{"formula": "underdense amorphous InGaZnO₄ of density 5.24 g/cm³", "case": "O atom (bonded to 1 In, 1 Ga and 1 Zn at 1.87 to 2.07 Å), defect-free, melt-quenched sample 1", "xc": "LAK on r2SCAN geometries", "remark": "such values missed their lab check; a learned potential made the glass; the sign means little, as η is near 1", "¹⁷O QCC (C_Q) [MHz]": -4.10}